α-alumina, C incorporated on the O sublattice paired with N incorporated on the O sublattice, charge +2, spin 1/2, about C1 symmetry, nucleus: Al with 5 O at 1.82 to 2.01 Å and 1 N at 2.25 Å, 3.17 Å from the atom with the most spin
functional: DD-PBE0 on HSE06 geometries
²⁷Al CQ: 4.45 MHz
∫(ρ↑ − ρ↓) dV over the atom's Voronoi cell: 0.015 electrons

wurtzite AlN in P63mc, C on Al's site, charge 0, spin 1/2, about Cs symmetry, nucleus: Al with 4 N at 1.87 to 1.94 Å, 2.62 Å from the atom with the most spin, mean of 2 alike
functional: PBEsol on HSE06 geometries
²⁷Al CQ: 4.05 MHz
∫(ρ↑ − ρ↓) dV over the atom's Voronoi cell: 0.032 electrons